Calculated properties

RPBE//r2SCAN+rVV10 run on alpha-cristobalite SiO₂ (101) surface, single silanol coverage 4.9 /nm², reaction O-Sn(NMe2)3* + O3 → O-Sn(NMe2)2(NMeCH2-OOOH)* (oxidant's insertion; following O-H* + Sn(NMe2)4 → O-Sn(NMe2)3* + HNMe2; the grafted Sn is bonded to one O of the surface), 1.63 nm² supercell (remark: not checked against measurements; a higher saddle may lie on the way; a lower path may exist; an electron probably moves on adsorption; one determinant describes ozone poorly; the surface has already gained unpaired spins) finished: activation energy from the adsorbed state = 0.06 eV, ΔE‡_overall, largest rise from any state to a subsequent one = 0.26 eV
HSE06-D3(BJ)//r2SCAN+rVV10 run on otherwise hydrogen-terminated Si(001) 2x1 surface, reaction SiH2CH3* + H* → SiH2* + CH4(g) (elimination from an adsorbed fragment; the group's CH3 leaves with the other site's H) at neighbouring atoms of two dimers in one row (Ge-SiH2CH3 and Ge-H), 2.36 nm² supercell (remark: not checked against measurements) finished: energy barrier = 2.51 eV
HSE06-D3(BJ)//r2SCAN+rVV10 with a CCSD(T) cluster correction run on silicon (100) surface in the 2×1 reconstruction with one hydrogen atom at each end of every dimer, etch step (*Si)SiBr3 → *SiBr + SiBr2(g) (SiBr2 leaving; once the site has reacted with 2 HBr), cell area 1.18 nm² (remark: r2SCAN+rVV10 missed its lab check on barriers; the saddle may be that of another motion) finished: activation energy Ea = 1.41 eV, overall Ea (max. rise from any state to a later one, incl. desorption) = 1.81 eV
HSE06-D3(BJ)//r2SCAN+rVV10 run on a-Si₃N₄ with 4.3 NH₂/nm² and 4.3 NH/nm², reaction CoCp(CO)2 → Co(C5H5)(CO)* + CO (CoCp(CO)2 = dicarbonyl(cyclopentadienyl)cobalt), surface cell area 1.16 nm² (remark: r2SCAN+rVV10 missed its lab check on barriers; a spin crossing wasn't calculated; its edge-sharing tetrahedra may be unusually reactive; its electronic state is in doubt; one patch of a glass that a learned potential made; the slab has a lower form) finished: activation barrier from the adsorbed state = 1.18 eV, ETS − E(separated reactants) = 0.36 eV